First-principles data

zinc-blende carborundum, Be substituting for Si (BeSi) | HSE06 (remark: may be too deep) | zero-phonon line (ZPL) for hole capture at q = -2 1.24 eV | d_FC (hole capture, initial charge state -2) 0.44 eV | mean energy of the phonons coupled to hole capture by a centre of charge -2 50 meV | Huang–Rhys factor S (lower bound, hole capture, q = -2) 8.7 | ΔE_b (classical, nonradiative hole capture, q = -2) 0.36 eV | PL peak position for radiative hole capture by the -2 charge state 0.80 eV
AlSb (F-43m), Sn on Al's site | HSE06 (remark: a lower state may be missing; a charge may not be stable; this method missed its lab check on levels) | zero-phonon line (ZPL) for hole capture at q = 0 1.47 eV | d_FC (hole capture, initial charge state 0) 0.16 eV | mean energy of the phonons coupled to hole capture by a centre of charge 0 28 meV | Huang–Rhys factor S (lower bound, hole capture, q = 0) 5.5 | ΔE_b (classical, nonradiative hole capture, q = 0) 2.77 eV | PL peak position for radiative hole capture by the 0 charge state 1.31 eV
sinoite (disilicon dinitride oxide), Fe interstitial (Fe_i) | HSE06 (remark: a lower state may be missing; this method missed its lab check on levels) | 0–0 transition energy for electron capture starting from charge state +2 4.08 eV | relaxation energy E_rel (electron capture, initial charge +2) 0.85 eV | avg. phonon energy (e⁻ capture at q = +2) 80 meV | lower bound on the Huang–Rhys factor S for electron capture in charge state +2 10.6 | classical ΔE_b for nonradiative electron capture at charge +2 3.09 eV | luminescence band maximum for radiative capture of an electron by the defect with charge +2 3.23 eV
tetragonal hafnium(IV) silicate (HfSiO4) (#141), Ga substituting for Hf (GaHf) | r2SCAN with HSE06 band edges + a polaron self-interaction correction (remark: a charge may not be stable; this method missed its lab check on levels) | 0–0 transition energy for electron capture starting from charge state 0 6.01 eV | relaxation energy E_rel (electron capture, initial charge 0) 1.30 eV | avg. phonon energy (e⁻ capture at q = 0) 71 meV | lower bound on the Huang–Rhys factor S for electron capture in charge state 0 18.2 | classical ΔE_b for nonradiative electron capture at charge 0 4.29 eV | emission FWHM at 300 K for electron capture in charge state 0 0.76 eV
hexagonal cadmium monosulfide, Ru interstitial (Ru_i) | HSE06 (remark: a lower state may be missing; this method missed its lab check on levels) | zero-phonon line (ZPL) for hole capture at q = 0 1.93 eV | d_FC (hole capture, initial charge state 0) 0.47 eV | mean energy of the phonons coupled to hole capture by a centre of charge 0 23 meV | ΔE_b (classical, nonradiative hole capture, q = 0) 1.14 eV | PL peak position for radiative hole capture by the 0 charge state 1.46 eV | luminescence band width at 300 K for capture of a hole by the defect with charge 0 0.38 eV
2H-MoSe2 (P63/mmc), Sn on Mo's site | HSE06 | 0–0 transition energy for electron capture starting from charge state 0 0.90 eV | relaxation energy E_rel (electron capture, initial charge 0) 0.03 eV | luminescence band maximum for radiative capture of an electron by the defect with charge 0 0.87 eV | emission FWHM at 300 K for electron capture in charge state 0 0.09 eV
2H-tungsten(IV) selenide, Al interstitial (Al_i) | r2SCAN+rVV10 with HSE06 band edges (remark: a lower state may be missing) | 0–0 transition energy for electron capture starting from charge state +2 1.14 eV | relaxation energy E_rel (electron capture, initial charge +2) 0.02 eV | emission FWHM at 300 K for electron capture in charge state +2 0.08 eV
quartz (silicon(IV) oxide) (#154), Ag interstitial (Ag_i) | r2SCAN with HSE06 band edges (remark: a lower state may be missing) | zero-phonon line (ZPL) for hole capture at q = -1 5.97 eV | d_FC (hole capture, initial charge state -1) 1.16 eV | mean energy of the phonons coupled to hole capture by a centre of charge -1 74 meV | Huang–Rhys factor S (lower bound, hole capture, q = -1) 15.8 | ΔE_b (classical, nonradiative hole capture, q = -1) 4.96 eV | luminescence band width at 300 K for capture of a hole by the defect with charge -1 0.73 eV
β-trisilicon tetranitride, Mn substituting for Si (MnSi) | HSE06 (remark: this method missed its lab check on levels) | zero-phonon line (ZPL) for hole capture at q = -2 2.89 eV | d_FC (hole capture, initial charge state -2) 0.79 eV | mean energy of the phonons coupled to hole capture by a centre of charge -2 103 meV | Huang–Rhys factor S (lower bound, hole capture, q = -2) 7.7 | ΔE_b (classical, nonradiative hole capture, q = -2) 1.38 eV | PL peak position for radiative hole capture by the -2 charge state 2.09 eV
cubic In3AlAs4 (#215), Mo substituting for In (MoIn), ordered phase of the alloy | DD-RSH-CAM | zero-phonon line (ZPL) for hole capture at q = 0 0.80 eV | d_FC (hole capture, initial charge state 0) 0.22 eV | mean energy of the phonons coupled to hole capture by a centre of charge 0 23 meV | Huang–Rhys factor S (lower bound, hole capture, q = 0) 9.5 | ΔE_b (classical, nonradiative hole capture, q = 0) 0.38 eV | PL peak position for radiative hole capture by the 0 charge state 0.58 eV
cubic Sc2O3 (Ia-3), interstitial Si | r2SCAN with HSE06 band edges (remark: a lower state may be missing) | zero-phonon line (ZPL) for hole capture at q = 0 3.97 eV | d_FC (hole capture, initial charge state 0) 0.90 eV | mean energy of the phonons coupled to hole capture by a centre of charge 0 71 meV | Huang–Rhys factor S (lower bound, hole capture, q = 0) 12.7 | ΔE_b (classical, nonradiative hole capture, q = 0) 2.62 eV | luminescence band width at 300 K for capture of a hole by the defect with charge 0 0.63 eV
cubic strontium titanium trioxide (#221), Cu substituting for Sr (CuSr) | r2SCAN with HSE06 band edges (remark: this method missed its lab check on levels) | 0–0 transition energy for electron capture starting from charge state +1 1.98 eV | relaxation energy E_rel (electron capture, initial charge +1) 1.04 eV | avg. phonon energy (e⁻ capture at q = +1) 73 meV | lower bound on the Huang–Rhys factor S for electron capture in charge state +1 14.3 | classical ΔE_b for nonradiative electron capture at charge +1 0.21 eV | emission FWHM at 300 K for electron capture in charge state +1 0.69 eV
B-ditantalum pentoxide (#15), vanadium substituting for Ta | HSE06 (remark: this method missed its lab check on levels) | 0–0 transition energy for electron capture starting from charge state 0 2.44 eV | relaxation energy E_rel (electron capture, initial charge 0) 1.26 eV | avg. phonon energy (e⁻ capture at q = 0) 89 meV | lower bound on the Huang–Rhys factor S for electron capture in charge state 0 14.1 | classical ΔE_b for nonradiative electron capture at charge 0 0.28 eV | luminescence band maximum for radiative capture of an electron by the defect with charge 0 1.18 eV
monoclinic ScAl7N8 (#8), As interstitial (As_i), ordered phase of the alloy | r2SCAN with HSE06 band edges (remark: a lower state may be missing; an unsure finite-size correction) | 0–0 transition energy for electron capture starting from charge state +3 2.92 eV | relaxation energy E_rel (electron capture, initial charge +3) 1.57 eV | emission FWHM at 300 K for electron capture in charge state +3 0.72 eV
aluminium nitride (AlN), Ni substituting for Al (NiAl) | HSE06 (remark: this method missed its lab check on levels) | 0–0 transition energy for electron capture starting from charge state 0 3.39 eV | relaxation energy E_rel (electron capture, initial charge 0) 0.70 eV | avg. phonon energy (e⁻ capture at q = 0) 91 meV | lower bound on the Huang–Rhys factor S for electron capture in charge state 0 7.8 | classical ΔE_b for nonradiative electron capture at charge 0 2.55 eV | luminescence band maximum for radiative capture of an electron by the defect with charge 0 2.68 eV
tetragonal GeSi3 (#115), Ir substituting for Ge (IrGe), ordered phase of the alloy | r2SCAN with HSE06 band edges (remark: this method missed its lab check on levels) | zero-phonon line (ZPL) for hole capture at q = 0 0.50 eV | d_FC (hole capture, initial charge state 0) 0.14 eV | mean energy of the phonons coupled to hole capture by a centre of charge 0 32 meV | Huang–Rhys factor S (lower bound, hole capture, q = 0) 4.5 | ΔE_b (classical, nonradiative hole capture, q = 0) 0.22 eV | luminescence band width at 300 K for capture of a hole by the defect with charge 0 0.22 eV
YAG (yttrium aluminium garnet), W substituting for Y (WY) | HSE06 | 0–0 transition energy for electron capture starting from charge state +2 3.32 eV | relaxation energy E_rel (electron capture, initial charge +2) 1.33 eV | avg. phonon energy (e⁻ capture at q = +2) 72 meV | lower bound on the Huang–Rhys factor S for electron capture in charge state +2 18.4 | classical ΔE_b for nonradiative electron capture at charge +2 0.74 eV | luminescence band maximum for radiative capture of an electron by the defect with charge +2 1.99 eV
YAl3N4 (Cm), H on N's site, an ordered alloy, on the 2a site with 2 Al + 2 Y neighbours at a mean 1.99 Å | r2SCAN with HSE06 band edges | zero-phonon line (ZPL) for hole capture at q = +1 2.00 eV | d_FC (hole capture, initial charge state +1) 0.93 eV | mean energy of the phonons coupled to hole capture by a centre of charge +1 67 meV | Huang–Rhys factor S (lower bound, hole capture, q = +1) 13.8 | ΔE_b (classical, nonradiative hole capture, q = +1) 0.31 eV | luminescence band width at 300 K for capture of a hole by the defect with charge +1 0.64 eV
cubic red copper oxide (Cu2O) (#224), Cd substituting for Cu (CdCu) | HSE06 (remark: this method missed its lab check on levels) | zero-phonon line (ZPL) for hole capture at q = 0 1.28 eV | d_FC (hole capture, initial charge state 0) 0.30 eV | mean energy of the phonons coupled to hole capture by a centre of charge 0 38 meV | ΔE_b (classical, nonradiative hole capture, q = 0) 0.79 eV | PL peak position for radiative hole capture by the 0 charge state 0.98 eV | luminescence band width at 300 K for capture of a hole by the defect with charge 0 0.32 eV
rutile magnesium difluoride, N substituting for F (NF) | r2SCAN with HSE06 band edges | zero-phonon line (ZPL) for hole capture at q = -1 6.19 eV | d_FC (hole capture, initial charge state -1) 1.67 eV | mean energy of the phonons coupled to hole capture by a centre of charge -1 61 meV | Huang–Rhys factor S (lower bound, hole capture, q = -1) 27.4 | ΔE_b (classical, nonradiative hole capture, q = -1) 3.06 eV | luminescence band width at 300 K for capture of a hole by the defect with charge -1 0.83 eV
CaF2 (Fm-3m), N on F's site | r2SCAN with HSE06 band edges | zero-phonon line (ZPL) for hole capture at q = -1 5.67 eV | d_FC (hole capture, initial charge state -1) 1.49 eV | mean energy of the phonons coupled to hole capture by a centre of charge -1 44 meV | Huang–Rhys factor S (lower bound, hole capture, q = -1) 34.1 | ΔE_b (classical, nonradiative hole capture, q = -1) 2.93 eV | luminescence band width at 300 K for capture of a hole by the defect with charge -1 0.73 eV
cubic boron nitride (BN) (#216), W interstitial (W_i) | DD-RSH-CAM (remark: a lower state may be missing; not converged with the cell's size; this method missed its lab check on levels) | 0–0 transition energy for electron capture starting from charge state +1 3.66 eV | relaxation energy E_rel (electron capture, initial charge +1) 0.52 eV | avg. phonon energy (e⁻ capture at q = +1) 137 meV | lower bound on the Huang–Rhys factor S for electron capture in charge state +1 3.8 | classical ΔE_b for nonradiative electron capture at charge +1 4.78 eV | luminescence band maximum for radiative capture of an electron by the defect with charge +1 3.14 eV
rhombohedral barium metatitanate (#160), Cu interstitial (Cu_i) | HSE06 (remark: a lower state may be missing; this method missed its lab check on levels) | zero-phonon line (ZPL) for hole capture at q = +1 2.68 eV | d_FC (hole capture, initial charge state +1) 1.43 eV | mean energy of the phonons coupled to hole capture by a centre of charge +1 59 meV | Huang–Rhys factor S (lower bound, hole capture, q = +1) 24.0 | ΔE_b (classical, nonradiative hole capture, q = +1) 0.27 eV | PL peak position for radiative hole capture by the +1 charge state 1.25 eV
alpha-germanium(II) telluride, Al substituting for Ge (AlGe) | DD-RSH-CAM (remark: a charge may not be stable; this method missed its lab check on levels) | 0–0 transition energy for electron capture starting from charge state 0 0.31 eV | relaxation energy E_rel (electron capture, initial charge 0) 0.08 eV | luminescence band maximum for radiative capture of an electron by the defect with charge 0 0.23 eV | emission FWHM at 300 K for electron capture in charge state 0 0.15 eV
monoclinic InAl7N8 (#8), O substituting for N (ON), ordered alloy, Wyckoff position 4b coordinated by 3 Al and 1 In atoms at 1.92 Å on average | DD-RSH-CAM (remark: a lower state may be missing; a charge may not be stable; this method missed its lab check on levels) | zero-phonon line (ZPL) for hole capture at q = 0 4.74 eV | d_FC (hole capture, initial charge state 0) 1.10 eV | mean energy of the phonons coupled to hole capture by a centre of charge 0 68 meV | Huang–Rhys factor S (lower bound, hole capture, q = 0) 16.3 | ΔE_b (classical, nonradiative hole capture, q = 0) 3.00 eV | PL peak position for radiative hole capture by the 0 charge state 3.64 eV
indium monophosphide (InP), Re substituting for In (ReIn) | r2SCAN+rVV10 with HSE06 band edges | 0–0 transition energy for electron capture starting from charge state +1 0.87 eV | relaxation energy E_rel (electron capture, initial charge +1) 0.12 eV | avg. phonon energy (e⁻ capture at q = +1) 24 meV | lower bound on the Huang–Rhys factor S for electron capture in charge state +1 5.2 | classical ΔE_b for nonradiative electron capture at charge +1 1.12 eV | emission FWHM at 300 K for electron capture in charge state +1 0.19 eV
monoclinic ZrO2 (P21/c), P on O's site, on the 4e site with 3 Zr + 1 O neighbours at a mean 2.21 Å | r2SCAN with HSE06 band edges (remark: this method missed its lab check on levels) | zero-phonon line (ZPL) for hole capture at q = -1 3.17 eV | d_FC (hole capture, initial charge state -1) 0.91 eV | mean energy of the phonons coupled to hole capture by a centre of charge -1 57 meV | Huang–Rhys factor S (lower bound, hole capture, q = -1) 15.9 | ΔE_b (classical, nonradiative hole capture, q = -1) 1.40 eV | luminescence band width at 300 K for capture of a hole by the defect with charge -1 0.60 eV
orthorhombic hafnium zirconate (HfZrO4) (#65), N substituting for O (NO), site 4g, first coordination shell of 1 Hf and 2 Zr, d_avg = 2.10 Å | r2SCAN with HSE06 band edges (remark: this method missed its lab check on levels) | 0–0 transition energy for electron capture starting from charge state 0 3.50 eV | relaxation energy E_rel (electron capture, initial charge 0) 1.14 eV | avg. phonon energy (e⁻ capture at q = 0) 55 meV | lower bound on the Huang–Rhys factor S for electron capture in charge state 0 20.8 | classical ΔE_b for nonradiative electron capture at charge 0 1.23 eV | emission FWHM at 300 K for electron capture in charge state 0 0.66 eV
cubic diamond (carbon), substitutional Re atom (ReC) | HSE06 (remark: not converged with the cell's size) | zero-phonon line (ZPL) for hole capture at q = -1 3.21 eV | d_FC (hole capture, initial charge state -1) 0.04 eV | PL peak position for radiative hole capture by the -1 charge state 3.17 eV | luminescence band width at 300 K for capture of a hole by the defect with charge -1 0.11 eV
gallium mononitride (GaN), Pd substituting for Ga (PdGa) | r2SCAN with HSE06 band edges | zero-phonon line (ZPL) for hole capture at q = -1 2.28 eV | d_FC (hole capture, initial charge state -1) 0.51 eV | mean energy of the phonons coupled to hole capture by a centre of charge -1 54 meV | Huang–Rhys factor S (lower bound, hole capture, q = -1) 9.5 | ΔE_b (classical, nonradiative hole capture, q = -1) 1.52 eV | luminescence band width at 300 K for capture of a hole by the defect with charge -1 0.44 eV
α-tellurium(IV) oxide, Cr substituting for Te (CrTe) | DD-RSH-CAM (remark: this method missed its lab check on levels) | zero-phonon line (ZPL) for hole capture at q = -2 3.09 eV | d_FC (hole capture, initial charge state -2) 1.53 eV | mean energy of the phonons coupled to hole capture by a centre of charge -2 63 meV | Huang–Rhys factor S (lower bound, hole capture, q = -2) 24.5 | ΔE_b (classical, nonradiative hole capture, q = -2) 0.40 eV | PL peak position for radiative hole capture by the -2 charge state 1.56 eV
rutile SnO2 (P42/mnm), Ni on Sn's site | HSE06 (remark: this method missed its lab check on levels) | zero-phonon line (ZPL) for hole capture at q = -2 2.00 eV | d_FC (hole capture, initial charge state -2) 0.68 eV | mean energy of the phonons coupled to hole capture by a centre of charge -2 75 meV | Huang–Rhys factor S (lower bound, hole capture, q = -2) 9.0 | ΔE_b (classical, nonradiative hole capture, q = -2) 0.65 eV | PL peak position for radiative hole capture by the -2 charge state 1.32 eV